DFT results

At the DFT (r2SCAN) level, Th2Ni11Zn6 (space group R-3m) shows a mean atomic volume of 13.5 Å³/atom. At the r²SCAN+rVV10 level, KInGe4Se6S4 (space group C2) shows a mean atomic volume of 34.1 Å³/atom.